Calculated properties

## rhombohedral MnUF6 (#148)
DFT (r2SCAN) results
calculated VBM–CBM gap: 1.28 eV

## rhombohedral Cs3Sn3SiCl13 (#146)
HSEsol results
calculated VBM–CBM gap: 4.48 eV